Simulation summary

r2SCAN-D4//ωB97X-D3(BJ) predicts that the ligand redistribution NbBr₅(g) + AlCl₃(g) → NbBr₄Cl(g) + AlBrCl₂(g) (remark: not checked against measurements) has an enthalpy change from reactants to products at 298 K of 0.9 kJ mol⁻¹.
ωB97M-V//ωB97X-D3(BJ) gives the gas-phase reaction Hf(CH3)2Cp2 + Si(NH2)4 → Hf(NHSi(NH2)3)(CH3)Cp2 + CH4 (second reactant: a molecular model of an amino group; surface modeled: silicon nitride) (remark: not checked against measurements) an enthalpy change from reactants to products at 298 K of -114.8 kJ mol⁻¹, a Gibbs free energy of the products relative to the reactants at 100 °C and 1 bar of -99.3 kJ mol⁻¹, a Gibbs free energy of the products relative to the reactants at 200 °C and 1 bar of -94.1 kJ mol⁻¹, a Gibbs free energy of the products relative to the reactants at 300 °C and 1 bar of -88.6 kJ mol⁻¹ and a Gibbs free energy of the products relative to the reactants at 400 °C and 1 bar of -82.8 kJ mol⁻¹.
CCSD(T)//PBE0-D3(BJ) gives the gas-phase reaction BEt3 + HF → BEt2F + C2H6 a reaction enthalpy change, ΔH_rxn (298 K) of -145.6 kJ mol⁻¹.
r2SCAN-D4//ωB97X-D3(BJ) predicts that the ligand redistribution InCl₃(g) + Zn(C₂H₅)₂(g) → In(C₂H₅)Cl₂(g) + Zn(C₂H₅)Cl(g) (remark: not checked against measurements) has an enthalpy change from reactants to products at 298 K of -67.3 kJ mol⁻¹.
ωB97M-V//PBE0-D3(BJ) gives the gas-phase reaction Rh(EtCp)(chd) + H2 → RhH(chd) + EtCpH (chd: 1,3-cyclohexadiene) (remark: not checked against measurements) a reaction enthalpy change, ΔH_rxn (298 K) of 235.5 kJ mol⁻¹, a G(products) − G(reactants) at 298 K and 1 bar of 210 kJ mol⁻¹, a G(products) − G(reactants) at 500 K and 1 bar of 192 kJ mol⁻¹ and a G(products) − G(reactants) at 700 K and 1 bar of 176 kJ mol⁻¹.
CCSD(T)//PBE0-D3(BJ) gives the gas-phase reaction AlH2(hfac) → AlH2 + hfac (hfac: hexafluoroacetylacetonate) (remark: not checked against measurements) a molar enthalpy of reaction at 298 K of 572.9 kJ mol⁻¹.
ωB97M(2)//PBE0-D3(BJ) predicts that the gas-phase reaction AlH3 → AlH2 + H (remark: not checked against measurements) has a molar enthalpy of reaction at 298 K of 356.1 kJ mol⁻¹.
ωB97M-V//ωB97X-D3(BJ) predicts that the gas-phase reaction Ru(C2H5)Cp(CO)2 + SiH(NH2)3 → RuHCp(CO)2 + Si(NH2)3(CH2CH3) (second reactant: a molecular model of a hydride on nitride; surface modeled: silicon nitride) (remark: not checked against measurements) has an enthalpy change from reactants to products at 298 K of -71.4 kJ mol⁻¹, a Gibbs free energy of the products relative to the reactants at 100 °C and 1 bar of -74.9 kJ mol⁻¹, a Gibbs free energy of the products relative to the reactants at 200 °C and 1 bar of -75.9 kJ mol⁻¹, a Gibbs free energy of the products relative to the reactants at 300 °C and 1 bar of -76.9 kJ mol⁻¹ and a Gibbs free energy of the products relative to the reactants at 400 °C and 1 bar of -77.9 kJ mol⁻¹.
r2SCAN-D4//ωB97X-D3(BJ) gives the gas-phase reaction CH3C(O)OH + Si(OCH3)(OSiH3)3 → Si(OH)(OSiH3)3 + CH3OC(CH3)O (second reactant: a molecular model of a methoxy group; surface modeled: silica) (remark: not checked against measurements) an enthalpy change from reactants to products at 298 K of -12.3 kJ mol⁻¹.
ωB97M(2)//PBE0-D3(BJ) gives the gas-phase reaction Y(OEt)3 + NH3 → Y(NH2)(OEt)2 + EtOH (remark: not checked against measurements) a reaction enthalpy change, ΔH_rxn (298 K) of 81.2 kJ mol⁻¹.
ωB97M-V//ωB97X-D3(BJ) predicts that the gas-phase ligand exchange MoH2Cp2 + Al(C2H5)3 → MoH(C2H5)Cp2 + AlH(C2H5)2 (remark: not checked against measurements) has an enthalpy change from reactants to products at 298 K of 67.6 kJ mol⁻¹, a Gibbs free energy of the products relative to the reactants at 100 °C and 1 bar of 69.5 kJ mol⁻¹, a Gibbs free energy of the products relative to the reactants at 200 °C and 1 bar of 69.3 kJ mol⁻¹, a Gibbs free energy of the products relative to the reactants at 300 °C and 1 bar of 69.0 kJ mol⁻¹ and a Gibbs free energy of the products relative to the reactants at 400 °C and 1 bar of 68.6 kJ mol⁻¹.
r2SCAN-D4//ωB97X-D3(BJ) predicts that the gas-phase conversion of Rh(CH₂CHCH₂)(CO)₂ to Rh(HCOO)(CO)₂ via protonolysis by HCOOH with release of CH₃CHCH₂ (remark: the same calculation in ωB97M-V missed its lab check on transition metals' reaction enthalpies) has an enthalpy change from reactants to products at 298 K of -5.9 kJ mol⁻¹.
PBE0-D3(BJ) gives the gas-phase reaction Zr(OMe)4 + HF → ZrF(OMe)3 + MeOH (remark: not checked against measurements) a reaction enthalpy change, ΔH_rxn (298 K) of -47.5 kJ mol⁻¹ and a ΔS(298 K, 1 bar) for the reaction of 24 J/(mol K).
PBE0-D3(BJ) predicts that the gas-phase reaction ZnH(NEtMe) → Zn + HNEtMe (remark: not checked against measurements) has a reaction enthalpy change, ΔH_rxn (298 K) of -1.8 kJ mol⁻¹ and a ΔS(298 K, 1 bar) for the reaction of 113 J/(mol K).
ωB97M(2)//PBE0-D3(BJ) gives the gas-phase reaction As(OEt)3 → As(OH)(OEt)2 + C2H4 (remark: not checked against measurements) a reaction enthalpy change, ΔH_rxn (298 K) of 56.0 kJ mol⁻¹.
r2SCAN+rVV10//PBE0-D3(BJ) gives the gas-phase reaction Al(N(CH3)2)2(CH3) → Al(N(CH3)2)(CH3N)(CH3) + CH3 (remark: not checked against measurements) a molar enthalpy of reaction at 298 K of 324.9 kJ mol⁻¹.
optB88-vdW//PBE0-D3(BJ) predicts that the gas-phase reaction HfBr4 → HfBr3 + Br (remark: not checked against measurements) has a molar enthalpy of reaction at 298 K of 432.8 kJ mol⁻¹.
r2SCAN-D4//ωB97X-D3(BJ) gives the insertion reaction TiF₄ + SiH₂ → Ti(SiH₂F)F₃ in the gas phase (remark: the same calculation in ωB97M-V missed its lab check on transition metals' reaction enthalpies) an enthalpy change from reactants to products at 298 K of -157.0 kJ mol⁻¹.
PBE0-D3(BJ)//ωB97X-D3(BJ) gives the ligand redistribution SnCl₄(g) + Al(CH₃)₃(g) → Sn(CH₃)Cl₃(g) + Al(CH₃)₂Cl(g) (remark: not checked against measurements) an enthalpy change from reactants to products at 298 K of -105.4 kJ mol⁻¹.
ωB97M-V//ωB97X-D3(BJ) gives the gas-phase reaction HfCl4 + cyclo[NHSiH2NHSiH2] → Hf(NHSiH2NHSiH2Cl)Cl3 (second reactant: a molecular model of a silazane ring of two Si; surface modeled: silicon nitride) (remark: not checked against measurements; the new group bends back onto the metal, which a surface may not allow; a structure keeps a stray imaginary mode) an enthalpy change from reactants to products at 298 K of -106.7 kJ mol⁻¹, a Gibbs free energy of the products relative to the reactants at 100 °C and 1 bar of -47.2 kJ mol⁻¹, a Gibbs free energy of the products relative to the reactants at 200 °C and 1 bar of -30.4 kJ mol⁻¹, a Gibbs free energy of the products relative to the reactants at 300 °C and 1 bar of -13.7 kJ mol⁻¹ and a Gibbs free energy of the products relative to the reactants at 400 °C and 1 bar of 3.0 kJ mol⁻¹.
rev-vdW-DF2//PBE0-D3(BJ) gives the gas-phase reaction RuCl3 → RuCl2 + Cl (remark: not checked against measurements; spin-orbit coupling is treated only roughly) a molar enthalpy of reaction at 298 K of 298.8 kJ mol⁻¹.
PBE0-D3(BJ) predicts that the gas-phase reaction InH2(tBu) → InH + isobutane (remark: not checked against measurements) has a reaction enthalpy change, ΔH_rxn (298 K) of -37.0 kJ mol⁻¹ and a ΔS(298 K, 1 bar) for the reaction of 117 J/(mol K).
ωB97M(2)//PBE0-D3(BJ) gives the gas-phase reaction InMe2(O2CH) → InHMe2 + CO2 (remark: not checked against measurements) a reaction enthalpy change, ΔH_rxn (298 K) of 112.9 kJ mol⁻¹.
PBE0-D3(BJ)//ωB97X-D3(BJ) predicts that the gas-phase conversion of MoCl₄ to MoCl₃I via protonolysis by HI with release of HCl (remark: the same calculation in ωB97M-V missed its lab check on transition metals' reaction enthalpies) has an enthalpy change from reactants to products at 298 K of -10.6 kJ mol⁻¹.
r2SCAN-D4//ωB97X-D3(BJ) predicts that the gas-phase oxidative addition Mo(CH2CHCH2)Cp(CO) + H2 → MoH2(CH2CHCH2)Cp(CO) (remark: the same calculation in ωB97M-V missed its lab check on transition metals' reaction enthalpies) has an enthalpy change from reactants to products at 298 K of -97.8 kJ mol⁻¹.
r2SCAN-D4//ωB97X-D3(BJ) gives the insertion reaction TiF₄ + SiF₂ → Ti(SiF₃)F₃ in the gas phase (remark: the same calculation in ωB97M-V missed its lab check on transition metals' reaction enthalpies) an enthalpy change from reactants to products at 298 K of -85.0 kJ mol⁻¹.
ωB97M-V//ωB97X-D3(BJ) predicts that the gas-phase reaction CH3CH2SH + SiH(NH2)3 → H2 + Si(NH2)3(SCH2CH3) (second reactant: a molecular model of a hydride on nitride; surface modeled: silicon nitride) (remark: not checked against measurements) has an enthalpy change from reactants to products at 298 K of -55.0 kJ mol⁻¹, a Gibbs free energy of the products relative to the reactants at 100 °C and 1 bar of -32.2 kJ mol⁻¹, a Gibbs free energy of the products relative to the reactants at 200 °C and 1 bar of -25.9 kJ mol⁻¹, a Gibbs free energy of the products relative to the reactants at 300 °C and 1 bar of -20.0 kJ mol⁻¹ and a Gibbs free energy of the products relative to the reactants at 400 °C and 1 bar of -14.2 kJ mol⁻¹.
CCSD(T)//ωB97X-D3(BJ) gives the ligand redistribution GaF₃(g) + AlH(CH₃)₂(g) → GaHF₂(g) + Al(CH₃)₂F(g) (remark: not checked against measurements) an enthalpy change from reactants to products at 298 K of -143.3 kJ mol⁻¹.
CCSD(T)//ωB97X-D3(BJ) predicts that the gas-phase ligand exchange NbCl5 + Al(CH3)3 → Nb(CH3)Cl4 + Al(CH3)2Cl (remark: not checked against measurements) has an enthalpy change from reactants to products at 298 K of -56.1 kJ mol⁻¹.
PW6B95-D3(BJ)//ωB97X-D3(BJ) gives the gas-phase reaction MoF6 + Si(CH3)(OSiH3)3 → Mo(CH3)F5 + SiF(OSiH3)3 (second reactant: a molecular model of a methyl; surface modeled: a low-k organosilicate) (remark: not checked against measurements) an enthalpy change from reactants to products at 298 K of -27.2 kJ mol⁻¹.
ωB97M(2)//PBE0-D3(BJ) gives the gas-phase reaction Ba(iPr-amd)2 + H2O → Ba(OH)(iPr-amd) + HiPr-amd (iPr-amd: N,N'-diisopropylacetamidinato) (remark: not checked against measurements) a reaction enthalpy change, ΔH_rxn (298 K) of 25.3 kJ mol⁻¹.
rev-vdW-DF2//PBE0-D3(BJ) gives the gas-phase reaction BH2Br → BH + HBr (remark: not checked against measurements) a molar enthalpy of reaction at 298 K of 439.5 kJ mol⁻¹.